First-principles data

- CH3CH(CH3)OH* → CH3CH(CH2)OH* + H* on Ru(0001) precovered with 2.9 CH2CHCH2/nm², in-plane cell area 1.02 nm²: optB88-vdW//rev-vdW-DF2 (remark: the same calculation in rev-vdW-DF2 missed its lab check on clean surfaces' barriers; it binds differently on the clean surface) ΔΔE_TS (covered − clean, each vs. gas phase) 0.41 eV